First-principles data

Ir5ScTi4(110) surface (P4/mmm), t_film = 8.3 Å by optPBE-vdW (remark: doubtful) => density of states within about 0.2 eV of the Fermi energy 0.737 states/eV per atom
Pt7Si2Zr(100) surface (I4/mmm), t_film = 6.0 Å by r2SCAN => density of states within about 0.2 eV of the Fermi energy 0.553 states/eV per atom
Ir3Rh(0001) surface (P6_3/mmc), t_film = 4.4 Å by PBEsol => density of states within about 0.2 eV of the Fermi energy 1.457 states/eV per atom
CrIrMnSi, thin film exposing the (110) face, about 8 Å thick, with titanium in place of the outermost chromium by r2SCAN (remark: doubtful) => density of states within about 0.2 eV of the Fermi energy 0.416 states/eV per atom, spin polarisation in the vicinity of the Fermi level 17.50 %, maximum atom-resolved spin moment 3.659 Bohr magnetons
Cd3Gd(0001) surface (P6_3/mmc), t_film = 4.9 Å by PBEsol+SOC => density of states within about 0.2 eV of the Fermi energy 1.714 states/eV per atom, maximum atom-resolved spin moment 6.838 Bohr magnetons, largest single-atom μ_orb (magnitude) 0.209 Bohr magnetons
GaSc(100) surface (Cmcm), t_film = 15.8 Å by LDA => density of states within about 0.2 eV of the Fermi energy 0.966 states/eV per atom
CHf3N4Zr2(110) surface (I4mm), t_film = 9.1 Å by HISS => density of states within about 0.2 eV of the Fermi energy 0.224 states/eV per atom
niobium, thin film exposing the (001) face, with a thickness of about 14 Å by PBEsol => density of states within about 0.2 eV of the Fermi energy 1.090 states/eV per atom
IrCo2Pt (P4/nmm) by HSE06 => density of states within about 0.2 eV of the Fermi energy 0.458 states/eV per atom, spin polarisation in the vicinity of the Fermi level -39.59 %
AlRh5(101) surface (P4/mmm), t_film = 10.6 Å by PBEsol => density of states within about 0.2 eV of the Fermi energy 1.244 states/eV per atom
Cu2I3(010) surface (Cc), t_film = 12.3 Å by r2SCAN => density of states within about 0.2 eV of the Fermi energy 0.928 states/eV per atom
TiVZn4(110) surface (P4/mmm), t_film = 7.7 Å by r2SCAN (remark: doubtful) => density of states within about 0.2 eV of the Fermi energy 0.462 states/eV per atom, spin polarisation in the vicinity of the Fermi level 1.48 %, maximum atom-resolved spin moment 2.286 Bohr magnetons
AgPd(11-20) surface (P-6m2), t_film = 4.2 Å by BLYP => density of states within about 0.2 eV of the Fermi energy 0.847 states/eV per atom
AuLa(001) surface (Pnma), t_film = 8.9 Å by HSE06 => density of states within about 0.2 eV of the Fermi energy 0.799 states/eV per atom
Fe3Ni5Pt2 (P4/mmm) by HSE06 => density of states within about 0.2 eV of the Fermi energy 0.392 states/eV per atom, spin polarisation in the vicinity of the Fermi level -40.07 %, maximum atom-resolved spin moment 3.383 Bohr magnetons
NiTi2W(110) surface (P4/mmm), t_film = 10.9 Å by r2SCAN+rVV10 => density of states within about 0.2 eV of the Fermi energy 1.095 states/eV per atom
AuCa2Pd(010) surface (P2_1/m), t_film = 6.7 Å by WC => density of states within about 0.2 eV of the Fermi energy 0.560 states/eV per atom
Ni2PPd(001) surface (Cmcm), t_film = 9.7 Å by SCAN+rVV10 => density of states within about 0.2 eV of the Fermi energy 0.550 states/eV per atom
CoO6PtSr2(100) surface (I4/m), t_film = 5.2 Å by r2SCAN => density of states within about 0.2 eV of the Fermi energy 0.367 states/eV per atom, spin polarisation in the vicinity of the Fermi level 27.93 %, maximum atom-resolved spin moment 2.055 Bohr magnetons
Al6Sc2Zr(10-10) surface (P6/mmm), t_film = 19.9 Å by r2SCAN => density of states within about 0.2 eV of the Fermi energy 0.412 states/eV per atom
AuCuInTi(110) surface (F-43m), t_film = 6.8 Å by PBEsol => density of states within about 0.2 eV of the Fermi energy 0.921 states/eV per atom
CN3Ti3V(11-20) surface (R3m), t_film = 7.4 Å by r2SCAN+D3(BJ) => density of states within about 0.2 eV of the Fermi energy 0.492 states/eV per atom
As2CuY2, thin film exposing the (11-20) face, film thickness ~8 Å, plane indexed on the ordered lattice by r2SCAN => density of states within about 0.2 eV of the Fermi energy 0.485 states/eV per atom
AuNiTaTi(110) surface (P4mm), t_film = 4.5 Å by HISS => density of states within about 0.2 eV of the Fermi energy 0.435 states/eV per atom
C3HfMoTa2(11-20) surface (R3m), t_film = 7.8 Å by HSE06 => density of states within about 0.2 eV of the Fermi energy 0.399 states/eV per atom
Pd3Ta(100) surface (Pmmn), t_film = 4.5 Å by rMS-RPBEl => density of states within about 0.2 eV of the Fermi energy 0.746 states/eV per atom
AlGa2Y6 (P-62m) by HSE12s => density of states within about 0.2 eV of the Fermi energy 1.111 states/eV per atom
MgRhZr(001) surface (Pnma), t_film = 8.2 Å by PBEsol => density of states within about 0.2 eV of the Fermi energy 0.781 states/eV per atom
titanium digermanide(0001) surface (P6_222), t_film = 11.3 Å by LDA => density of states within about 0.2 eV of the Fermi energy 0.580 states/eV per atom
Ge3MoSiW(010) surface (Cm), t_film = 9.8 Å by HSE06 => density of states within about 0.2 eV of the Fermi energy 0.449 states/eV per atom
CoMnNi2Pt2 (P2/m) by PBEsol => density of states within about 0.2 eV of the Fermi energy 1.215 states/eV per atom, spin polarisation in the vicinity of the Fermi level -1.43 %, Hill-averaged shear modulus GH 93.92 GPa, Hill-averaged Young's modulus 244.6 GPa, maximum atom-resolved spin moment 3.205 Bohr magnetons, Voigt-Reuss-Hill Poisson ratio ν_VRH 0.302
NiPt2Ru3(11-20) surface (P3m1), t_film = 6.8 Å by r2SCAN => density of states within about 0.2 eV of the Fermi energy 1.386 states/eV per atom